Relaxed structures from a DFT study of Be on Ga's site at the threading edge (a-type) dislocation in GaN (P63mc)

They can include metastable forms and reference structures, such as a clean host or a free molecule. Learned potentials proposed many of the starting structures, and made any amorphous part.

The defect in the dipole's cell (BeGa339N340, net moment 1 μB), relaxed in r2SCAN:
680
Lattice="27.1054 0 -0.0001 1.511 27.6512 -0.0001 0 0 10.3674" pbc="T T T"
Ga 7.866 4.751 0
Ga 17.976 9.809 0
Ga 14.912 9.946 0
Ga 11.896 10.132 0
Ga 19.527 12.552 0
Ga 16.502 12.696 0.001
Ga 13.504 12.899 0
Ga 10.527 13.125 -0.001
Ga 18.069 15.425 0.001
Ga 15.089 15.666 0.002
Ga 12.085 15.864 0.002
Ga 2.883 15.975 -0.001
Ga 9.047 16.014 0.002
Ga 5.964 16.056 0
Ga 19.731 18.073 0.019
Ga 16.77 18.41 0.009
Ga 13.718 18.603 0.004
Ga 1.236 18.678 -0.001
Ga 10.63 18.744 0.002
Ga 4.363 18.792 0
Ga 7.504 18.813 0.001
Ga 18.862 21.112 0.013
Ga 15.588 21.283 0.001
Ga 12.347 21.443 -0.001
Ga 9.12 21.537 -0.001
Ga 21.038 23.693 0.009
Ga 17.531 23.894 0.007
Ga 24.536 23.9 0.005
Ga 14.147 24.073 0.001
Ga 19.348 26.49 -0.001
Ga 15.943 26.658 0.001
Ga 26.135 26.657 0
Ga 2.44 26.837 -0.001
Ga 12.555 26.834 0
N 22.475 18.092 1.741
N 5.21 7.796 1.95
N 17.976 9.814 1.945
N 21.077 9.776 1.942
N 24.17 9.856 1.941
N 14.906 9.955 1.947
N 11.877 10.146 1.945
N 27.209 10.055 1.94
N 3.034 10.377 1.922
N 8.942 10.419 1.924
N 5.987 10.651 1.899
N 19.524 12.557 1.935
N 22.572 12.577 1.931
N 16.503 12.705 1.942
N 25.579 12.778 1.934
N 13.509 12.917 1.945
N 1.433 13.069 1.934
N 10.533 13.137 1.939
N 4.436 13.294 1.928
N 7.525 13.315 1.929
N 21.033 15.28 1.913
N 18.048 15.428 1.934
N 24.018 15.468 1.919
N 15.086 15.686 1.946
N 26.969 15.786 1.936
N 12.089 15.881 1.944
N 2.882 15.991 1.937
N 9.058 16.032 1.941
N 5.967 16.069 1.939
N 19.57 18.112 1.919
N 16.701 18.44 1.945
N 25.353 18.503 1.934
N 13.691 18.62 1.946
N 1.273 18.693 1.94
N 4.376 18.799 1.944
N 7.509 18.819 1.945
N 10.626 18.756 1.946
N 18.599 21.152 1.934
N 23.455 21.161 1.918
N 26.572 21.339 1.946
N 2.673 21.479 1.95
N 19.521 1.529 1.963
N 16.193 1.585 1.964
N 22.856 1.571 1.963
N 12.818 1.743 1.964
N 26.248 1.721 1.963
N 2.559 1.906 1.965
N 9.422 1.922 1.966
N 5.994 2.083 1.972
N 17.881 4.276 1.958
N 21.164 4.261 1.958
N 24.472 4.332 1.959
N 14.586 4.37 1.96
N 0.729 4.492 1.961
N 11.242 4.533 1.963
N 4.167 4.705 1.97
N 7.818 4.724 1.972
N 19.523 7.007 1.952
N 22.733 7.028 1.951
N 16.322 7.073 1.953
N 25.955 7.142 1.952
N 13.12 7.212 1.955
N 2.091 7.36 1.95
N 9.892 7.412 1.953
N 6.779 7.806 1.951
N 15.502 21.296 1.952
N 12.322 21.444 1.953
N 5.897 21.547 1.952
N 9.116 21.533 1.953
N 21.028 23.634 1.984
N 17.518 23.882 1.971
N 24.548 23.889 1.969
N 14.141 24.058 1.962
N 27.952 24.077 1.959
N 4.196 24.218 1.959
N 10.811 24.206 1.96
N 7.507 24.264 1.959
N 19.352 26.458 1.97
N 22.712 26.457 1.969
N 15.942 26.633 1.965
N 26.136 26.629 1.964
N 2.44 26.809 1.962
N 12.556 26.81 1.964
N 5.83 26.963 1.965
N 9.18 26.963 1.965
Ga 22.154 19.873 2.392
Ga 21.067 17.091 2.524
Ga 23.971 17.301 2.529
Ga 19.925 19.929 2.503
Ga 17.851 0.672 2.59
Ga 21.192 0.669 2.59
Ga 14.472 0.825 2.591
Ga 24.583 0.818 2.591
Ga 0.886 0.996 2.592
Ga 11.085 1.001 2.592
Ga 4.307 1.167 2.589
Ga 7.68 1.169 2.59
Ga 16.217 3.436 2.59
Ga 19.52 3.379 2.59
Ga 22.83 3.42 2.59
Ga 12.881 3.586 2.591
Ga 26.184 3.561 2.59
Ga 2.482 3.748 2.595
Ga 9.498 3.767 2.595
Ga 5.994 3.964 2.595
Ga 17.908 6.121 2.591
Ga 21.135 6.105 2.59
Ga 14.685 6.215 2.59
Ga 24.374 6.175 2.589
Ga 0.528 6.33 2.588
Ga 11.448 6.376 2.59
Ga 3.817 6.53 2.59
Ga 8.173 6.552 2.592
Ga 19.519 8.846 2.592
Ga 16.401 8.915 2.594
Ga 22.65 8.867 2.591
Ga 25.757 8.98 2.592
Ga 13.323 9.057 2.595
Ga 1.698 9.188 2.594
Ga 10.29 9.246 2.596
Ga 4.609 9.554 2.588
Ga 7.377 9.57 2.588
Ga 17.98 11.647 2.592
Ga 21.058 11.606 2.589
Ga 24.132 11.69 2.588
Ga 14.945 11.799 2.594
Ga 27.148 11.899 2.587
Ga 11.946 11.998 2.592
Ga 3.004 12.199 2.589
Ga 8.972 12.241 2.591
Ga 5.986 12.407 2.59
Ga 19.516 14.374 2.589
Ga 22.575 14.396 2.58
Ga 16.502 14.537 2.592
Ga 25.573 14.612 2.582
Ga 13.526 14.766 2.592
Ga 1.43 14.901 2.587
Ga 10.53 14.969 2.592
Ga 4.442 15.099 2.592
Ga 7.505 15.12 2.592
Ga 18.066 17.242 2.59
Ga 15.138 17.531 2.593
Ga 26.917 17.62 2.585
Ga 12.119 17.718 2.592
Ga 2.85 17.813 2.589
Ga 5.947 17.89 2.591
Ga 9.052 17.855 2.592
Ga 16.993 20.258 2.591
Ga 25.072 20.308 2.584
Ga 13.866 20.451 2.587
Ga 28.214 20.514 2.583
Ga 4.302 20.625 2.587
Ga 7.503 20.647 2.589
Ga 10.695 20.585 2.588
Ga 19.165 22.912 2.593
Ga 22.898 22.908 2.589
Ga 15.767 23.117 2.585
Ga 26.312 23.152 2.582
Ga 2.558 23.307 2.586
Ga 12.436 23.276 2.587
Ga 5.863 23.38 2.588
Ga 9.145 23.368 2.588
Ga 21.033 25.541 2.588
Ga 17.601 25.717 2.591
Ga 24.468 25.721 2.59
Ga 14.207 25.893 2.591
Ga 27.882 25.907 2.59
Ga 10.838 26.048 2.59
Ga 4.165 26.058 2.589
Ga 7.505 26.107 2.589
N 17.911 6.124 4.544
N 21.128 6.11 4.543
N 14.709 6.215 4.544
N 24.349 6.178 4.542
N 0.447 6.32 4.539
N 11.533 6.362 4.541
N 3.56 6.488 4.52
N 8.437 6.509 4.521
N 19.515 8.84 4.537
N 16.402 8.904 4.538
N 22.644 8.859 4.535
N 13.341 9.041 4.537
N 25.741 8.967 4.532
N 1.66 9.166 4.529
N 10.333 9.223 4.533
N 4.537 9.538 4.5
N 7.452 9.555 4.501
N 17.968 11.629 4.532
N 21.056 11.591 4.528
N 24.141 11.671 4.526
N 14.939 11.782 4.536
N 27.155 11.882 4.529
N 11.943 11.978 4.536
N 3.001 12.193 4.521
N 8.979 12.235 4.524
N 5.988 12.371 4.511
N 19.501 14.345 4.521
N 22.589 14.367 4.515
N 16.496 14.526 4.532
N 25.586 14.598 4.523
N 13.52 14.748 4.538
N 1.44 14.89 4.527
N 10.524 14.959 4.534
N 4.45 15.083 4.526
N 7.499 15.104 4.528
N 21.043 17.007 4.458
N 18.091 17.242 4.523
N 23.982 17.289 4.476
N 15.158 17.519 4.54
N 26.911 17.611 4.531
N 12.126 17.709 4.54
N 2.849 17.806 4.534
N 9.051 17.848 4.538
N 5.946 17.885 4.536
N 20.259 19.853 4.538
N 21.821 19.852 4.509
N 24.924 20.305 4.545
N 13.915 20.45 4.549
N 28.171 20.519 4.543
N 4.29 20.632 4.543
N 10.708 20.588 4.546
N 7.503 20.653 4.544
N 5.861 23.397 4.55
N 17.846 0.694 4.558
N 21.195 0.694 4.557
N 14.472 0.846 4.556
N 24.582 0.845 4.555
N 0.885 1.024 4.556
N 11.086 1.024 4.557
N 4.312 1.2 4.561
N 7.676 1.2 4.561
N 19.519 3.393 4.551
N 22.828 3.438 4.551
N 16.217 3.451 4.552
N 12.889 3.599 4.552
N 26.176 3.58 4.551
N 2.469 3.762 4.559
N 9.512 3.777 4.56
N 5.995 4.023 4.572
N 17.149 20.252 4.553
N 19.212 22.933 4.567
N 22.852 22.945 4.563
N 15.788 23.127 4.556
N 26.292 23.168 4.551
N 2.551 23.327 4.55
N 12.443 23.289 4.553
N 9.146 23.382 4.551
N 21.032 25.574 4.566
N 17.607 25.735 4.56
N 24.463 25.747 4.558
N 14.21 25.915 4.556
N 27.88 25.935 4.554
N 4.168 26.086 4.555
N 7.505 26.129 4.554
N 10.835 26.072 4.556
Ga 4.883 7.714 5.084
Ga 7.109 7.729 5.086
Ga 22.415 18.103 5.147
Ga 16.189 1.61 5.181
Ga 19.521 1.551 5.181
Ga 22.859 1.6 5.181
Ga 26.246 1.749 5.181
Ga 12.82 1.766 5.182
Ga 2.554 1.931 5.181
Ga 9.426 1.943 5.182
Ga 5.994 2.117 5.179
Ga 17.882 4.291 5.18
Ga 21.162 4.278 5.18
Ga 14.592 4.384 5.179
Ga 24.465 4.351 5.178
Ga 0.709 4.506 5.176
Ga 11.262 4.543 5.176
Ga 4.12 4.733 5.183
Ga 7.866 4.751 5.183
Ga 19.522 7.012 5.18
Ga 22.72 7.034 5.179
Ga 16.334 7.074 5.18
Ga 25.91 7.145 5.177
Ga 13.166 7.21 5.178
Ga 1.944 7.352 5.177
Ga 10.042 7.4 5.179
Ga 17.974 9.806 5.184
Ga 21.075 9.771 5.182
Ga 14.911 9.944 5.184
Ga 24.165 9.851 5.181
Ga 27.192 10.047 5.181
Ga 11.895 10.132 5.184
Ga 3.01 10.376 5.177
Ga 8.967 10.416 5.178
Ga 5.988 10.575 5.166
Ga 19.521 12.541 5.183
Ga 22.58 12.565 5.179
Ga 16.499 12.693 5.184
Ga 25.585 12.77 5.178
Ga 13.503 12.898 5.184
Ga 1.44 13.059 5.179
Ga 10.527 13.125 5.183
Ga 4.448 13.267 5.181
Ga 7.513 13.287 5.182
Ga 21.042 15.259 5.173
Ga 18.058 15.417 5.183
Ga 24.014 15.476 5.169
Ga 15.084 15.665 5.185
Ga 26.973 15.769 5.179
Ga 12.083 15.864 5.186
Ga 2.889 15.974 5.183
Ga 9.047 16.015 5.185
Ga 5.966 16.055 5.184
Ga 19.666 18.083 5.162
Ga 16.746 18.414 5.191
Ga 25.309 18.469 5.177
Ga 13.709 18.604 5.188
Ga 1.258 18.681 5.184
Ga 10.628 18.745 5.186
Ga 4.37 18.793 5.184
Ga 7.505 18.813 5.185
Ga 18.874 21.104 5.179
Ga 23.185 21.111 5.166
Ga 15.586 21.285 5.179
Ga 26.491 21.33 5.172
Ga 12.346 21.444 5.183
Ga 2.647 21.484 5.18
Ga 9.119 21.538 5.183
Ga 5.889 21.553 5.182
Ga 21.036 23.696 5.185
Ga 17.532 23.892 5.186
Ga 24.537 23.903 5.184
Ga 14.147 24.073 5.183
Ga 27.943 24.096 5.181
Ga 4.194 24.238 5.181
Ga 10.81 24.223 5.182
Ga 7.506 24.28 5.182
Ga 19.348 26.49 5.182
Ga 22.719 26.491 5.181
Ga 15.943 26.658 5.184
Ga 26.136 26.658 5.183
Ga 2.44 26.837 5.182
Ga 12.555 26.835 5.183
Ga 5.833 26.988 5.181
Ga 9.176 26.987 5.181
N 19.521 1.528 7.146
N 16.193 1.584 7.148
N 22.856 1.57 7.147
N 12.819 1.742 7.147
N 26.247 1.72 7.146
N 2.558 1.905 7.149
N 17.881 4.276 7.142
N 21.164 4.261 7.141
N 24.472 4.332 7.142
N 14.586 4.369 7.144
N 0.729 4.491 7.145
N 11.242 4.533 7.147
N 19.523 7.007 7.136
N 22.733 7.028 7.135
N 16.322 7.073 7.137
N 25.955 7.142 7.136
N 13.12 7.213 7.139
N 2.091 7.36 7.134
N 9.892 7.412 7.136
N 5.21 7.796 7.134
N 6.779 7.806 7.135
N 17.977 9.815 7.129
N 21.077 9.776 7.126
N 24.17 9.857 7.125
N 14.906 9.956 7.131
N 11.878 10.147 7.129
N 27.208 10.057 7.124
N 3.033 10.378 7.106
N 8.942 10.419 7.108
N 5.987 10.651 7.083
N 19.527 12.557 7.118
N 22.573 12.576 7.112
N 16.506 12.708 7.126
N 25.576 12.782 7.118
N 13.511 12.919 7.129
N 1.432 13.07 7.118
N 10.533 13.138 7.122
N 4.435 13.295 7.112
N 7.526 13.315 7.113
N 21.038 15.287 7.097
N 18.056 15.431 7.116
N 24.012 15.485 7.104
N 15.091 15.688 7.129
N 26.966 15.787 7.119
N 12.092 15.882 7.128
N 2.88 15.991 7.121
N 9.059 16.032 7.125
N 5.967 16.069 7.123
N 19.614 18.089 7.091
N 22.465 18.106 7.058
N 16.72 18.44 7.13
N 25.334 18.493 7.117
N 13.7 18.62 7.131
N 1.267 18.694 7.125
N 4.374 18.799 7.128
N 7.509 18.819 7.13
N 10.63 18.755 7.131
N 18.673 21.134 7.123
N 23.39 21.147 7.114
N 15.519 21.297 7.133
N 26.562 21.342 7.123
N 12.329 21.443 7.137
N 2.669 21.479 7.133
N 5.896 21.546 7.136
N 9.118 21.533 7.137
N 14.144 24.056 7.145
N 27.95 24.075 7.142
N 4.196 24.218 7.142
N 10.812 24.205 7.144
N 7.507 24.263 7.143
N 15.945 26.63 7.149
N 26.135 26.627 7.148
N 2.44 26.808 7.146
N 12.557 26.809 7.147
N 5.83 26.962 7.149
N 9.181 26.963 7.149
N 9.423 1.921 7.15
N 5.994 2.083 7.156
N 4.167 4.705 7.154
N 7.818 4.724 7.156
N 21.03 23.632 7.165
N 17.525 23.871 7.153
N 24.544 23.882 7.15
N 19.352 26.456 7.154
N 22.712 26.456 7.153
Ga 17.851 0.671 7.774
Ga 21.193 0.669 7.774
Ga 14.473 0.823 7.775
Ga 24.583 0.816 7.775
Ga 0.886 0.995 7.776
Ga 11.085 1 7.776
Ga 4.307 1.166 7.773
Ga 7.68 1.169 7.773
Ga 16.217 3.436 7.774
Ga 19.52 3.378 7.774
Ga 22.831 3.419 7.773
Ga 12.881 3.585 7.774
Ga 26.184 3.56 7.774
Ga 2.482 3.748 7.778
Ga 9.498 3.766 7.779
Ga 5.994 3.964 7.779
Ga 17.908 6.121 7.775
Ga 21.135 6.105 7.774
Ga 14.685 6.216 7.774
Ga 24.374 6.174 7.773
Ga 0.528 6.33 7.772
Ga 11.449 6.376 7.773
Ga 3.817 6.531 7.774
Ga 8.173 6.552 7.776
Ga 19.52 8.846 7.776
Ga 16.402 8.916 7.778
Ga 22.65 8.867 7.775
Ga 25.757 8.98 7.776
Ga 13.324 9.058 7.778
Ga 1.697 9.189 7.778
Ga 10.291 9.247 7.779
Ga 4.608 9.554 7.772
Ga 7.377 9.57 7.772
Ga 17.981 11.647 7.778
Ga 21.059 11.604 7.775
Ga 24.131 11.689 7.774
Ga 14.947 11.8 7.778
Ga 27.146 11.902 7.773
Ga 11.947 11.999 7.776
Ga 3.002 12.2 7.773
Ga 8.972 12.242 7.775
Ga 5.985 12.408 7.774
Ga 19.519 14.37 7.774
Ga 22.578 14.39 7.768
Ga 16.506 14.539 7.777
Ga 25.571 14.615 7.77
Ga 13.53 14.767 7.776
Ga 1.428 14.902 7.773
Ga 10.531 14.97 7.776
Ga 4.441 15.1 7.776
Ga 7.505 15.12 7.776
Ga 21.064 17.054 7.814
Ga 18.076 17.237 7.78
Ga 23.992 17.285 7.814
Ga 15.147 17.532 7.779
Ga 26.914 17.62 7.776
Ga 12.124 17.718 7.776
Ga 2.847 17.813 7.775
Ga 5.947 17.89 7.775
Ga 9.054 17.855 7.776
Ga 19.863 19.84 7.77
Ga 22.262 19.819 7.817
Ga 17.001 20.261 7.773
Ga 25.08 20.309 7.762
Ga 13.873 20.451 7.771
Ga 28.211 20.515 7.769
Ga 4.301 20.625 7.771
Ga 7.504 20.647 7.772
Ga 10.698 20.585 7.772
Ga 19.176 22.921 7.783
Ga 22.894 22.923 7.782
Ga 15.769 23.119 7.772
Ga 26.312 23.154 7.77
Ga 2.558 23.307 7.77
Ga 12.437 23.275 7.772
Ga 5.863 23.379 7.772
Ga 9.145 23.367 7.772
Ga 21.033 25.543 7.773
Ga 17.603 25.713 7.774
Ga 24.467 25.719 7.774
Ga 14.208 25.892 7.774
Ga 27.882 25.906 7.774
Ga 10.838 26.048 7.773
Ga 4.165 26.057 7.773
Ga 7.505 26.106 7.773
N 17.847 0.693 9.741
N 21.195 0.693 9.741
N 14.472 0.846 9.739
N 24.582 0.845 9.738
N 0.885 1.024 9.739
N 11.086 1.024 9.741
N 4.312 1.2 9.744
N 7.676 1.2 9.745
N 19.519 3.393 9.735
N 22.828 3.438 9.734
N 16.217 3.451 9.735
N 12.889 3.6 9.736
N 26.176 3.58 9.735
N 2.469 3.762 9.742
N 9.512 3.777 9.743
N 17.912 6.125 9.728
N 21.128 6.111 9.727
N 14.71 6.215 9.727
N 24.349 6.178 9.726
N 0.447 6.321 9.722
N 11.533 6.363 9.724
N 3.56 6.489 9.704
N 8.436 6.509 9.705
N 19.516 8.841 9.72
N 16.404 8.906 9.722
N 22.644 8.86 9.719
N 13.342 9.042 9.721
N 25.741 8.968 9.716
N 1.658 9.169 9.713
N 10.333 9.223 9.716
N 4.536 9.539 9.684
N 7.452 9.555 9.685
N 17.973 11.634 9.716
N 21.057 11.592 9.713
N 24.139 11.673 9.711
N 14.942 11.784 9.719
N 27.149 11.889 9.713
N 11.944 11.979 9.72
N 2.998 12.195 9.705
N 8.979 12.235 9.707
N 5.986 12.372 9.694
N 19.514 14.358 9.703
N 22.589 14.365 9.694
N 16.504 14.531 9.715
N 25.566 14.615 9.707
N 13.524 14.749 9.721
N 1.431 14.894 9.712
N 10.526 14.959 9.717
N 4.446 15.084 9.71
N 7.498 15.104 9.712
N 21.146 17.054 9.716
N 18.132 17.252 9.705
N 23.864 17.341 9.723
N 15.173 17.52 9.724
N 26.875 17.618 9.717
N 12.132 17.709 9.724
N 2.836 17.807 9.719
N 9.052 17.848 9.721
N 5.942 17.885 9.72
N 21.862 19.763 9.736
N 20.274 19.851 9.712
N 17.155 20.252 9.727
N 24.933 20.313 9.711
N 13.918 20.449 9.731
N 28.169 20.52 9.725
N 4.289 20.631 9.727
N 10.709 20.587 9.73
N 7.503 20.652 9.728
N 22.848 22.937 9.75
N 15.789 23.125 9.741
N 26.292 23.168 9.737
N 2.551 23.326 9.734
N 12.444 23.289 9.736
N 5.861 23.396 9.733
N 9.146 23.382 9.734
N 21.032 25.572 9.75
N 17.607 25.735 9.742
N 24.462 25.743 9.741
N 14.21 25.914 9.74
N 27.88 25.935 9.738
N 4.168 26.086 9.739
N 7.505 26.129 9.738
N 10.835 26.072 9.74
N 5.995 4.023 9.755
N 19.214 22.934 9.752
Ga 4.882 7.715 10.268
Ga 7.109 7.73 10.269
Ga 5.987 10.575 10.35
Ga 16.189 1.61 10.365
Ga 19.521 1.551 10.365
Ga 22.859 1.599 10.365
Ga 26.245 1.749 10.365
Ga 12.82 1.766 10.366
Ga 2.554 1.931 10.365
Ga 9.427 1.943 10.365
Ga 5.994 2.118 10.363
Ga 17.882 4.291 10.364
Ga 21.162 4.278 10.363
Ga 14.592 4.384 10.362
Ga 24.465 4.351 10.362
Ga 0.709 4.506 10.36
Ga 11.263 4.543 10.36
Ga 4.119 4.733 10.366
Ga 19.522 7.013 10.364
Ga 22.72 7.035 10.363
Ga 16.334 7.076 10.364
Ga 25.91 7.146 10.361
Ga 13.167 7.21 10.361
Ga 1.943 7.353 10.361
Ga 10.042 7.401 10.362
Ga 21.075 9.773 10.366
Ga 24.165 9.853 10.365
Ga 27.19 10.052 10.364
Ga 3.009 10.378 10.36
Ga 8.967 10.416 10.362
Ga 22.58 12.571 10.364
Ga 25.577 12.783 10.361
Ga 1.436 13.063 10.363
Ga 4.447 13.268 10.364
Ga 7.512 13.287 10.365
Ga 21.058 15.285 10.359
Ga 23.988 15.517 10.352
Ga 26.96 15.776 10.362
Be 22.404 17.986 10.355
Ga 25.241 18.47 10.366
Ga 23.206 21.093 10.359
Ga 26.49 21.326 10.363
Ga 2.646 21.482 10.364
Ga 5.889 21.552 10.366
Ga 27.943 24.095 10.366
Ga 4.194 24.237 10.365
Ga 10.81 24.222 10.366
Ga 7.505 24.279 10.366
Ga 22.719 26.49 10.366
Ga 5.833 26.988 10.365
Ga 9.176 26.987 10.365
